{"compound": "monoclinic Ag₈InSn₂", "space_group": "C2/m", "method": "r²SCAN", "bulk elastic modulus [GPa]": 84}
{"compound": "InAl3SbAs3", "space_group": "Pmm2", "method": "MACE-MPA-0 (machine-learned potential)", "bulk elastic modulus [GPa]": 62}
{"compound": "hexagonal AsSeBr", "space_group": "P6₃mc", "method": "PBEsol+D3", "bulk elastic modulus [GPa]": 36}
{"compound": "trigonal Cu₂GaScO₄", "space_group": "P3̄m1", "method": "GGA-PBEsol", "bulk elastic modulus [GPa]": 154}
{"compound": "tetragonal Fe₂InSi", "space_group": "P4/mmm", "method": "GGA-PBEsol", "bulk elastic modulus [GPa]": 153}
{"compound": "tetragonal VNi", "space_group": "P4/nmm", "method": "PET-OMat-S (machine-learned potential)", "bulk elastic modulus [GPa]": 198}
{"compound": "orthorhombic RuIr₄Ni", "space_group": "Amm2", "method": "SevenNet-l3i5 (machine-learned potential)", "bulk elastic modulus [GPa]": 301}
{"compound": "trigonal RbCoCrF₆", "space_group": "P312", "method": "GGA-PBEsol", "bulk elastic modulus [GPa]": 39}